Computed values

Q: What does G0W0 with spin-orbit coupling give for CuAu-I ordered InGaAs2 (P-4m2)?
A: The calculated band-gap energy is 0.6 eV.
Measurements on Ga0.5In0.5As (alloy) find a band gap of 0.8 eV (polycrystal, 100 K, direct, n = 5e16 to 2.5e18 cm-3, photoconductivity).

Q: What does r²SCAN+rVV10, from the optical spectrum give for La3Y2Bi3 (P63/mcm)?
A: The plasma frequency of the Drude term is 1.72 eV.

Task: estimate the r²SCAN+rVV10 result for Sc3TeI7 (P3m1).
Answer: formation energy per atom -1.4 eV per atom

Q: What does r²SCAN+rVV10 give for La4Sb2Te (I4/mmm)?
A: The magnetic moment is 0.0 μB/atom.

Task: estimate the DFT-r2SCAN result for GaSrH5 (Pnma).
Answer: atomic volume 13 Å³/atom

Task: estimate the r²SCAN, with independent particles result for Pt3Nd7 (P63mc).
Answer: extinction coefficient κ of the film at a wavelength of 365 nm 2.00 and film n at 365 nm 2.03

Task: estimate the AMSET without the carriers' screening of phonons (r²SCAN's bands fitted to HSE06's, with spin-orbit coupling) result for ZnCd2MgSe4 (I-4).
Answer: POP share of the total electron scattering rate at 900 K (pure crystal) 96 %, n-type power factor anisotropy at 900 K (AMSET, best-axis peak over worst-axis value at the same doping) 1.0, (S²σ)_max along the best-performing axis (n-type, T = 900 K, AMSET) 4.4 μW/(cm K²), electron conductivity σn at 900 K (10¹⁹ electrons/cm³, AMSET) 87 S/cm and AMSET carrier mobility at an n-type doping level of 10¹⁹ cm⁻³ and T = 900 K 55 cm²/Vs

Q: What does Boltzmann equation in r²SCAN+rVV10 give for MgCdTeS (P3m1)?
A: The fraction of the phonon thermal conductivity carried by interband tunneling at room temperature (r2SCAN BTE) is 1.04 %, the lattice thermal conductivity anisotropy ratio κ_max/κ_min at room temperature (BTE, r2SCAN) is 1.60, the r2SCAN BTE phonon thermal conductivity κph in the direction of poorest heat conduction at room temperature is 4.95 W/m-K, the average phonon linewidth-to-frequency ratio at room temperature from the Boltzmann transport equation with r2SCAN is 1.42 % and the mean phonon thermal conductivity κph at room temperature calculated using r2SCAN with van der Waals corrections is 6.94 W/m-K.

Task: estimate the r²SCANh result for PtPb2O4 (Pbam).
Answer: magnetic moment 0.0 μB/atom

Q: What does DFT-r2SCAN give for Hf5C4N (Immm)?
A: The magnetic moment is 0.0 μB/atom.

Q: What does DFT-HSE06 give for SnZnCu2Te2Se2 (P1)?
A: The calculated band-gap energy is 0.7 eV.

Task: estimate the DFT-HSE06 result for InBiTe (Pnma).
Answer: calculated band-gap energy 1.1 eV